Computed values

With LDA, we obtain for Ta2CrS5Se (space group Cm, no. 8) an average DOS within approximately ±0.2 eV of the Fermi level of 0.636 states/eV per atom, a spin polarization P close to the Fermi level of -47.39 % and a maximum site-projected spin moment of 1.455 μ_B.

With MS-PBEl, we obtain for a neutral missing nickel atom in MnNi2Al4 (space group R-3m, no. 166) (simulation box of 28 atoms) an average DOS within approximately ±0.4 eV of the Fermi level of 0.437 states/eV per atom, a spin polarization P close to the Fermi level of -27.70 %, a total spin moment per cell of 11.3 μ_B and a maximum site-projected spin moment of 3.109 μ_B.

With r2SCAN+rVV10, we obtain for La2YLuO4Te2 (space group Amm2, no. 38) a cell volume per atom of 20.2 Å³ per atom.

Calculations on the (110) surface of Y8C4Bi (space group C2/m) (6.9 Å film) with PBEsol yield a surface energy γ of 1.32 J m⁻².